Cs6HBr5 (space group C2/m) by HSE06 -> theoretical smallest direct gap 4.23 eV, theoretical Eg^SOC 4.16 eV
NpMg2Rb3S6 (space group C2/m) by r2SCAN+rVV10 -> Np-projected spin moment magnitude from a calculation with spin-orbit coupling 2.19 μ_B
AlAu3Ba2 (space group Pmm2) by r²SCAN -> formation energy from the elements -0.72 eV/atom
ZrSc3C2Se2 (space group P3m1) by r²SCAN -> plasma frequency 2.83 eV, root mean square (RMS) electron velocity on the Fermi surface 4.03 ×10⁵ m/s, product of electrical resistivity ρ and carrier mean free path λ 25.7 ×10⁻¹⁶ Ω m², minimum unscreened plasma frequency 0.64 eV, ωp,max 3.43 eV, ρ0λ along the best axis 17.6 ×10⁻¹⁶ Ω m²